CsCuSe [Cmcm, no. 63]
functional: MS-PBEl
computed direct band gap: 1.973 eV

SrZnGa₂Sn [Imm2, no. 44]
functional: r²SCAN
computed VBM–CBM gap: 0.00 eV

GeSi₃ [R3m, no. 160], +0.8% (0001) biaxial strain
functional: GFN1-xTB (tight binding)
elastic strain energy: 1.499 meV/atom
mean biaxial stress (tension positive): 1.322 GPa

ZnGa₆SnN₈ [P-42m, no. 111]
functional: LDA
computed direct band gap: 1.067 eV